Relaxed structures from a DFT study of Al(N(CH3)2)3F adsorbed on Al-terminated D023-ZrAl3(110)

They can include metastable forms and reference structures, such as a clean host or a free molecule. Learned potentials proposed many of the starting structures, and made any amorphous part.

A slab (Al111C6FH18N3Zr30), relaxed in rev-vdW-DF2 with the first 80 atoms held:
169
Lattice="16.5987 0 0 -7.5872 14.7631 0 0 0 27.5" pbc="T T F"
Al 8.299 0 6
Al 15.389 0.738 6
Al 5.881 1.476 6
Al 12.971 2.215 6
Al 3.462 2.953 6
Al 10.552 3.691 6
Al 1.044 4.429 6
Al 8.134 5.167 6
Al -1.375 5.905 6
Al 5.715 6.643 6
Al -3.794 7.382 6
Al 3.296 8.12 6
Al 10.386 8.858 6
Al 0.878 9.596 6
Al 7.968 10.334 6
Al -1.541 11.072 6
Al 5.549 11.81 6
Al -3.959 12.549 6
Al 3.131 13.287 6
Al -6.378 14.025 6
Al 3.546 0.37 7.417
Zr 10.692 1.2 7.417
Zr 1.07 1.753 7.417
Al 8.216 2.583 7.417
Al -1.292 3.323 7.417
Zr 5.854 4.153 7.417
Zr 12.831 4.705 7.417
Al 3.379 5.535 7.417
Al 10.47 6.275 7.417
Zr 1.017 7.105 7.417
Zr 7.994 7.658 7.417
Al -1.458 8.488 7.417
Al 5.633 9.228 7.417
Zr -3.82 10.058 7.417
Zr 3.157 10.611 7.417
Al 10.303 11.441 7.417
Al 0.796 12.181 7.417
Zr 7.942 13.011 7.417
Zr -1.68 13.563 7.417
Al 5.466 14.393 7.417
Al 8.299 0 8.834
Al 15.389 0.738 8.834
Al 5.881 1.476 8.834
Al 12.971 2.215 8.834
Al 3.462 2.953 8.834
Al 10.552 3.691 8.834
Al 1.044 4.429 8.834
Al 8.134 5.167 8.834
Al -1.375 5.905 8.834
Al 5.715 6.643 8.834
Al -3.794 7.382 8.834
Al 3.296 8.12 8.834
Al 10.386 8.858 8.834
Al 0.878 9.596 8.834
Al 7.968 10.334 8.834
Al -1.541 11.072 8.834
Al 5.549 11.81 8.834
Al -3.959 12.549 8.834
Al 3.131 13.287 8.834
Al -6.378 14.025 8.834
Zr 3.488 0.276 10.25
Al 10.634 1.106 10.25
Al 1.127 1.846 10.25
Zr 8.273 2.676 10.25
Zr -1.349 3.229 10.25
Al 5.797 4.059 10.25
Al 12.889 4.799 10.25
Zr 3.436 5.629 10.25
Zr 10.413 6.182 10.25
Al 0.96 7.012 10.25
Al 8.051 7.752 10.25
Zr -1.401 8.582 10.25
Zr 5.576 9.134 10.25
Al -3.877 9.964 10.25
Al 3.214 10.704 10.25
Zr 10.36 11.534 10.25
Zr 0.738 12.087 10.25
Al 7.885 12.917 10.25
Al -1.623 13.657 10.25
Zr 5.523 14.487 10.25
Al 10.387 8.857 11.522
Al 5.879 1.475 11.579
Al 3.452 2.955 11.583
Al 1.041 4.428 11.587
Al -1.37 5.903 11.581
Al -3.789 7.374 11.574
Al 7.976 10.333 11.622
Al 5.548 11.816 11.65
Al 3.129 13.284 11.569
Al 0.705 14.76 11.581
Al 15.391 0.738 11.674
Al 12.983 2.206 11.71
Al 10.534 3.702 11.716
Al 8.146 5.156 11.717
Al 5.701 6.662 11.723
Al 3.323 8.123 11.731
Al 0.873 9.61 11.724
Al -1.516 11.065 11.719
Al -3.971 12.554 11.715
Al -6.353 14.009 11.739
Zr 10.664 1.199 13.037
Zr 12.841 4.714 13.04
Zr 8.018 7.664 13.038
Zr -3.806 10.032 13.03
Zr 7.933 12.998 13.004
Zr 1.057 1.732 13.086
Zr 5.839 4.146 13.05
Zr 1.025 7.097 13.052
Zr 3.175 10.644 13.074
Zr -1.696 13.574 13.062
Al 5.479 14.445 13.3
Al 8.248 2.665 13.409
Al -1.337 3.261 13.383
Al 3.435 5.625 13.424
Al 10.424 6.165 13.405
Al -1.392 8.565 13.404
Al 10.349 11.509 13.36
Al 0.739 12.108 13.402
Al 5.668 9.276 13.466
Al 3.41 0.215 13.611
Al 10.44 8.798 14.111
Al 8.282 0.009 14.23
Al 5.852 1.471 14.22
Al 3.451 2.937 14.229
Al 1.052 4.42 14.235
Al -1.365 5.904 14.23
Al -3.77 7.372 14.219
Al 3.104 13.304 14.202
Al 15.319 0.75 14.414
Al 8.09 10.331 14.408
Al 12.964 2.206 14.514
Al 5.721 6.685 14.545
Al 5.625 11.957 14.5
Al 10.54 3.687 14.553
Al 8.137 5.168 14.553
Al 3.344 8.143 14.56
Al 0.885 9.608 14.557
Al -1.524 11.059 14.555
Al -3.97 12.482 14.551
Al -6.607 13.874 14.846
H 10.455 10.812 16.301
H 5.948 14.451 16.277
N 8.371 10.357 16.428
N 5.902 12.322 16.496
H 10.082 9.104 16.638
H 6.576 9.21 16.653
H 15.453 0.354 16.813
C 9.775 10.148 16.85
N 9.332 13.537 16.785
H 4.375 13.792 16.767
H 8.072 8.311 16.899
H 5.145 10.358 16.928
Al 7.844 12.159 16.901
C 5.466 13.684 16.901
C 7.58 9.281 17.086
H 4.01 11.678 17.216
C 5.069 11.382 17.308
H -5.501 12.408 17.258
C 16.337 0.015 17.378
H 0.474 0.836 17.358
C -6.116 13.208 17.684
H -5.474 14.099 17.788
H 9.89 10.308 17.937
H 5.699 13.868 17.965
H 7.507 9.45 18.174
H 5.362 11.408 18.37
H 8.437 14.596 18.42
F 7.759 12.129 18.603
H -6.47 12.909 18.684

A slab (Al111C6FH18N3Zr30), relaxed in rev-vdW-DF2 with the first 80 atoms held:
169
Lattice="16.5987 0 0 -7.5872 14.7631 0 0 0 27.5" pbc="T T F"
Al 8.299 0 6
Al 15.389 0.738 6
Al 5.881 1.476 6
Al 12.971 2.215 6
Al 3.462 2.953 6
Al 10.552 3.691 6
Al 1.044 4.429 6
Al 8.134 5.167 6
Al -1.375 5.905 6
Al 5.715 6.643 6
Al -3.794 7.382 6
Al 3.296 8.12 6
Al 10.386 8.858 6
Al 0.878 9.596 6
Al 7.968 10.334 6
Al -1.541 11.072 6
Al 5.549 11.81 6
Al -3.959 12.549 6
Al 3.131 13.287 6
Al -6.378 14.025 6
Al 3.546 0.37 7.417
Zr 10.692 1.2 7.417
Zr 1.07 1.753 7.417
Al 8.216 2.583 7.417
Al -1.292 3.323 7.417
Zr 5.854 4.153 7.417
Zr 12.831 4.705 7.417
Al 3.379 5.535 7.417
Al 10.47 6.275 7.417
Zr 1.017 7.105 7.417
Zr 7.994 7.658 7.417
Al -1.458 8.488 7.417
Al 5.633 9.228 7.417
Zr -3.82 10.058 7.417
Zr 3.157 10.611 7.417
Al 10.303 11.441 7.417
Al 0.796 12.181 7.417
Zr 7.942 13.011 7.417
Zr -1.68 13.563 7.417
Al 5.466 14.393 7.417
Al 8.299 0 8.834
Al 15.389 0.738 8.834
Al 5.881 1.476 8.834
Al 12.971 2.215 8.834
Al 3.462 2.953 8.834
Al 10.552 3.691 8.834
Al 1.044 4.429 8.834
Al 8.134 5.167 8.834
Al -1.375 5.905 8.834
Al 5.715 6.643 8.834
Al -3.794 7.382 8.834
Al 3.296 8.12 8.834
Al 10.386 8.858 8.834
Al 0.878 9.596 8.834
Al 7.968 10.334 8.834
Al -1.541 11.072 8.834
Al 5.549 11.81 8.834
Al -3.959 12.549 8.834
Al 3.131 13.287 8.834
Al -6.378 14.025 8.834
Zr 3.488 0.276 10.25
Al 10.634 1.106 10.25
Al 1.127 1.846 10.25
Zr 8.273 2.676 10.25
Zr -1.349 3.229 10.25
Al 5.797 4.059 10.25
Al 12.889 4.799 10.25
Zr 3.436 5.629 10.25
Zr 10.413 6.182 10.25
Al 0.96 7.012 10.25
Al 8.051 7.752 10.25
Zr -1.401 8.582 10.25
Zr 5.576 9.134 10.25
Al -3.877 9.964 10.25
Al 3.214 10.704 10.25
Zr 10.36 11.534 10.25
Zr 0.738 12.087 10.25
Al 7.885 12.917 10.25
Al -1.623 13.657 10.25
Zr 5.523 14.487 10.25
Al 8.298 0.002 11.582
Al 5.882 1.476 11.582
Al 3.463 2.951 11.581
Al 1.046 4.431 11.581
Al -1.375 5.909 11.582
Al 12.803 7.382 11.581
Al 10.386 8.859 11.582
Al 7.97 10.334 11.582
Al 5.551 11.807 11.581
Al 3.126 13.287 11.58
Al 15.376 0.746 11.715
Al 12.984 2.206 11.715
Al 10.538 3.698 11.699
Al 8.145 5.16 11.719
Al 5.694 6.656 11.722
Al 3.31 8.11 11.723
Al 0.863 9.604 11.723
Al -1.52 11.059 11.722
Al -3.971 12.555 11.719
Al -6.365 14.015 11.699
Zr 1.077 1.752 13.038
Zr 5.837 4.143 13.049
Zr 12.827 4.71 13.039
Zr 7.994 7.677 13.048
Zr -3.821 10.037 13.049
Zr -1.663 13.571 13.048
Zr 10.688 1.205 13.054
Zr 1.007 7.088 13.056
Zr 3.165 10.624 13.053
Zr 7.948 13.01 13.055
Al 3.511 0.291 13.384
Al 8.243 2.655 13.376
Al 3.416 5.605 13.415
Al 10.416 6.209 13.384
Al -1.413 8.552 13.415
Al 5.584 9.158 13.415
Al 10.355 11.497 13.376
Al 0.756 12.105 13.415
Al -1.393 3.156 13.522
Al 5.583 14.584 13.552
Al 8.313 0.005 14.229
Al 5.878 1.474 14.234
Al 3.446 2.943 14.228
Al 1.016 4.406 14.228
Al -1.383 5.869 14.229
Al 12.804 7.362 14.228
Al 10.386 8.855 14.234
Al 7.966 10.348 14.23
Al 5.552 11.841 14.218
Al 3.157 13.303 14.217
Al 10.487 3.722 14.474
Al 8.128 5.168 14.537
Al -3.955 12.544 14.537
Al -6.32 13.98 14.473
Al 5.699 6.651 14.553
Al 3.306 8.109 14.554
Al 0.864 9.599 14.554
Al -1.527 11.061 14.553
Al 15.506 0.702 14.754
Al 12.885 2.299 14.754
N 15.571 0.708 16.774
N 12.855 2.34 16.774
H 12.253 0.294 16.935
H 10.915 1.457 16.908
H 0.807 1.805 16.854
F -1.14 3.598 16.891
H 12.954 4.474 16.878
H 8.128 13.344 16.918
H 1.001 0.032 16.965
H 11.299 3.804 16.975
H 6.469 13.971 16.962
C 0.368 0.888 17.27
C 11.938 1.286 17.285
C 12.352 3.648 17.283
C 7.497 14.167 17.299
Al 14.648 2.247 17.515
H 0.372 0.942 18.373
H 11.911 1.296 18.388
H 12.392 3.666 18.386
H 7.532 14.154 18.4
N 14.655 2.258 19.322
H -0.859 4.071 19.355
H 13.584 0.469 19.695
C -1.298 3.34 20.048
C 14.076 1.293 20.232
H -0.486 2.966 20.707
H 14.585 3.881 20.703
H 14.84 0.84 20.9
H 13.313 1.754 20.896

A slab (Al111C6FH18N3Zr30), relaxed in rev-vdW-DF2 with the first 80 atoms held:
169
Lattice="16.5987 0 0 -7.5872 14.7631 0 0 0 27.5" pbc="T T F"
Al 8.299 0 6
Al 15.389 0.738 6
Al 5.881 1.476 6
Al 12.971 2.215 6
Al 3.462 2.953 6
Al 10.552 3.691 6
Al 1.044 4.429 6
Al 8.134 5.167 6
Al -1.375 5.905 6
Al 5.715 6.643 6
Al -3.794 7.382 6
Al 3.296 8.12 6
Al 10.386 8.858 6
Al 0.878 9.596 6
Al 7.968 10.334 6
Al -1.541 11.072 6
Al 5.549 11.81 6
Al -3.959 12.549 6
Al 3.131 13.287 6
Al -6.378 14.025 6
Al 3.546 0.37 7.417
Zr 10.692 1.2 7.417
Zr 1.07 1.753 7.417
Al 8.216 2.583 7.417
Al -1.292 3.323 7.417
Zr 5.854 4.153 7.417
Zr 12.831 4.705 7.417
Al 3.379 5.535 7.417
Al 10.47 6.275 7.417
Zr 1.017 7.105 7.417
Zr 7.994 7.658 7.417
Al -1.458 8.488 7.417
Al 5.633 9.228 7.417
Zr -3.82 10.058 7.417
Zr 3.157 10.611 7.417
Al 10.303 11.441 7.417
Al 0.796 12.181 7.417
Zr 7.942 13.011 7.417
Zr -1.68 13.563 7.417
Al 5.466 14.393 7.417
Al 8.299 0 8.834
Al 15.389 0.738 8.834
Al 5.881 1.476 8.834
Al 12.971 2.215 8.834
Al 3.462 2.953 8.834
Al 10.552 3.691 8.834
Al 1.044 4.429 8.834
Al 8.134 5.167 8.834
Al -1.375 5.905 8.834
Al 5.715 6.643 8.834
Al -3.794 7.382 8.834
Al 3.296 8.12 8.834
Al 10.386 8.858 8.834
Al 0.878 9.596 8.834
Al 7.968 10.334 8.834
Al -1.541 11.072 8.834
Al 5.549 11.81 8.834
Al -3.959 12.549 8.834
Al 3.131 13.287 8.834
Al -6.378 14.025 8.834
Zr 3.488 0.276 10.25
Al 10.634 1.106 10.25
Al 1.127 1.846 10.25
Zr 8.273 2.676 10.25
Zr -1.349 3.229 10.25
Al 5.797 4.059 10.25
Al 12.889 4.799 10.25
Zr 3.436 5.629 10.25
Zr 10.413 6.182 10.25
Al 0.96 7.012 10.25
Al 8.051 7.752 10.25
Zr -1.401 8.582 10.25
Zr 5.576 9.134 10.25
Al -3.877 9.964 10.25
Al 3.214 10.704 10.25
Zr 10.36 11.534 10.25
Zr 0.738 12.087 10.25
Al 7.885 12.917 10.25
Al -1.623 13.657 10.25
Zr 5.523 14.487 10.25
Al 8.298 0.002 11.582
Al 5.882 1.477 11.582
Al 3.464 2.951 11.581
Al 1.046 4.431 11.582
Al -1.375 5.909 11.581
Al -3.796 7.382 11.581
Al 10.386 8.859 11.582
Al 7.97 10.334 11.582
Al 5.551 11.807 11.58
Al 3.126 13.287 11.58
Al 15.376 0.746 11.715
Al 12.984 2.207 11.715
Al 10.538 3.698 11.699
Al 8.145 5.16 11.719
Al 5.694 6.656 11.722
Al 3.31 8.11 11.723
Al 0.863 9.604 11.723
Al -1.52 11.06 11.722
Al -3.971 12.555 11.719
Al -6.365 14.016 11.699
Zr 1.077 1.752 13.038
Zr 5.837 4.143 13.049
Zr 12.827 4.711 13.038
Zr 7.994 7.677 13.048
Zr -3.821 10.038 13.049
Zr -1.663 13.572 13.048
Zr 10.688 1.205 13.055
Zr 1.007 7.088 13.056
Zr 3.166 10.625 13.053
Zr 7.948 13.01 13.055
Al 3.511 0.291 13.384
Al 8.243 2.655 13.376
Al 3.416 5.605 13.415
Al 10.415 6.209 13.384
Al -1.413 8.553 13.415
Al 5.584 9.158 13.415
Al 10.355 11.498 13.376
Al 0.756 12.105 13.415
Al -1.393 3.157 13.52
Al 5.583 14.585 13.553
Al 8.313 0.005 14.23
Al 5.878 1.475 14.234
Al 3.446 2.943 14.228
Al 1.015 4.406 14.229
Al -1.383 5.87 14.229
Al 12.804 7.363 14.228
Al 10.386 8.855 14.234
Al 7.966 10.349 14.229
Al 5.552 11.842 14.218
Al 3.157 13.303 14.218
Al 10.486 3.722 14.473
Al 8.128 5.168 14.537
Al -3.956 12.544 14.537
Al -6.32 13.981 14.474
Al 5.699 6.651 14.553
Al 3.306 8.11 14.554
Al 0.864 9.6 14.554
Al -1.527 11.062 14.553
Al 15.505 0.703 14.753
Al 12.886 2.303 14.753
N 15.562 0.704 16.773
N 12.861 2.36 16.773
H 10.911 1.502 16.918
H 0.811 1.778 16.866
F -1.123 3.596 16.882
H 12.984 4.493 16.861
H 8.091 13.339 16.915
H 6.44 13.987 16.945
H 0.982 0.003 16.971
H 12.234 0.322 16.951
H 11.322 3.843 16.967
C 0.358 0.865 17.277
C 11.933 1.321 17.295
C 12.374 3.678 17.273
C 7.467 14.169 17.292
Al 14.654 2.254 17.511
H 0.358 0.915 18.38
H 11.909 1.34 18.397
H 12.418 3.703 18.377
H 7.492 14.154 18.394
N 14.665 2.274 19.318
H -0.831 4.076 19.341
H 13.578 0.496 19.7
C -1.275 3.352 20.038
C 14.08 1.317 20.233
H -0.464 2.971 20.695
H -1.983 3.901 20.694
H 14.843 0.858 20.898
H 13.326 1.786 20.9

A slab (Al111C6FH18N3Zr30), relaxed in rev-vdW-DF2 with the first 80 atoms held:
169
Lattice="16.5987 0 0 -7.5872 14.7631 0 0 0 27.5" pbc="T T F"
Al 8.299 0 6
Al 15.389 0.738 6
Al 5.881 1.476 6
Al 12.971 2.215 6
Al 3.462 2.953 6
Al 10.552 3.691 6
Al 1.044 4.429 6
Al 8.134 5.167 6
Al -1.375 5.905 6
Al 5.715 6.643 6
Al -3.794 7.382 6
Al 3.296 8.12 6
Al 10.386 8.858 6
Al 0.878 9.596 6
Al 7.968 10.334 6
Al -1.541 11.072 6
Al 5.549 11.81 6
Al -3.959 12.549 6
Al 3.131 13.287 6
Al -6.378 14.025 6
Al 3.546 0.37 7.417
Zr 10.692 1.2 7.417
Zr 1.07 1.753 7.417
Al 8.216 2.583 7.417
Al -1.292 3.323 7.417
Zr 5.854 4.153 7.417
Zr 12.831 4.705 7.417
Al 3.379 5.535 7.417
Al 10.47 6.275 7.417
Zr 1.017 7.105 7.417
Zr 7.994 7.658 7.417
Al -1.458 8.488 7.417
Al 5.633 9.228 7.417
Zr -3.82 10.058 7.417
Zr 3.157 10.611 7.417
Al 10.303 11.441 7.417
Al 0.796 12.181 7.417
Zr 7.942 13.011 7.417
Zr -1.68 13.563 7.417
Al 5.466 14.393 7.417
Al 8.299 0 8.834
Al 15.389 0.738 8.834
Al 5.881 1.476 8.834
Al 12.971 2.215 8.834
Al 3.462 2.953 8.834
Al 10.552 3.691 8.834
Al 1.044 4.429 8.834
Al 8.134 5.167 8.834
Al -1.375 5.905 8.834
Al 5.715 6.643 8.834
Al -3.794 7.382 8.834
Al 3.296 8.12 8.834
Al 10.386 8.858 8.834
Al 0.878 9.596 8.834
Al 7.968 10.334 8.834
Al -1.541 11.072 8.834
Al 5.549 11.81 8.834
Al -3.959 12.549 8.834
Al 3.131 13.287 8.834
Al -6.378 14.025 8.834
Zr 3.488 0.276 10.25
Al 10.634 1.106 10.25
Al 1.127 1.846 10.25
Zr 8.273 2.676 10.25
Zr -1.349 3.229 10.25
Al 5.797 4.059 10.25
Al 12.889 4.799 10.25
Zr 3.436 5.629 10.25
Zr 10.413 6.182 10.25
Al 0.96 7.012 10.25
Al 8.051 7.752 10.25
Zr -1.401 8.582 10.25
Zr 5.576 9.134 10.25
Al -3.877 9.964 10.25
Al 3.214 10.704 10.25
Zr 10.36 11.534 10.25
Zr 0.738 12.087 10.25
Al 7.885 12.917 10.25
Al -1.623 13.657 10.25
Zr 5.523 14.487 10.25
Al 8.296 0.004 11.52
Al 5.875 1.475 11.575
Al 3.458 2.954 11.574
Al 1.042 4.436 11.58
Al -1.38 5.903 11.591
Al 12.808 7.372 11.588
Al 10.387 8.857 11.58
Al 7.967 10.327 11.579
Al 5.539 11.803 11.577
Al 15.406 0.728 11.656
Al 12.988 2.207 11.704
Al 10.532 3.71 11.724
Al 8.132 5.17 11.703
Al 5.69 6.664 11.72
Al 3.308 8.123 11.726
Al 0.868 9.616 11.733
Al -1.518 11.059 11.729
Al -3.969 12.551 11.719
Al 3.129 13.291 11.673
Al -6.343 14.006 11.717
Zr 10.686 1.215 13.003
Zr 1.098 1.77 13.031
Zr 5.82 4.148 13.032
Zr 7.952 12.971 13.022
Zr -1.672 13.573 13.047
Zr 12.807 4.669 13.107
Zr 1.004 7.101 13.056
Zr 7.999 7.67 13.054
Zr -3.822 10.036 13.053
Zr 3.169 10.645 13.082
Al 8.257 2.697 13.32
Al 5.514 14.464 13.332
Al 3.503 0.29 13.402
Al -1.358 3.212 13.442
Al 3.413 5.622 13.407
Al -1.412 8.565 13.425
Al 5.587 9.162 13.407
Al 10.36 11.5 13.401
Al 0.796 12.159 13.464
Al 10.386 6.111 13.56
Al 8.288 0.061 14.101
Al 5.871 1.487 14.213
Al 3.458 2.956 14.226
Al 1.031 4.43 14.226
Al -1.392 5.888 14.237
Al 12.79 7.353 14.233
Al 10.39 8.832 14.224
Al 7.976 10.333 14.232
Al 5.547 11.83 14.212
Al 15.472 0.68 14.387
Al 8.058 5.17 14.51
Al 3.17 13.492 14.546
Al -6.356 14.001 14.544
Al 12.983 2.127 14.621
Al 5.687 6.658 14.551
Al 3.304 8.13 14.558
Al 0.866 9.626 14.567
Al -1.521 11.075 14.559
Al -3.965 12.548 14.551
Al 10.457 3.517 14.758
H 8.339 1.813 16.214
H 6.153 14.489 16.43
N 3.131 14.048 16.541
N 13.066 1.744 16.604
H 1.028 14.516 16.57
N 10.123 2.897 16.674
H 14.992 0.892 16.929
Al 11.204 1.239 16.901
H 8.064 3.431 16.885
H 13.131 3.86 16.888
H 4.985 13.034 16.931
C 13.924 0.619 17.041
C 8.709 2.537 16.955
H 1.418 12.827 16.956
C 1.753 13.869 17.09
H 14.644 3.015 17.227
C 13.548 2.949 17.334
H 3.528 12.11 17.333
H 11.411 4.451 17.407
C 3.977 13.118 17.354
H 9.677 4.751 17.607
C 10.459 3.972 17.655
H 8.61 2.115 17.97
H 13.755 0.38 18.106
H 1.729 14.119 18.164
H 13.295 2.899 18.406
H 4.044 13.458 18.4
F 11.122 1.116 18.601
H 10.503 3.574 18.681
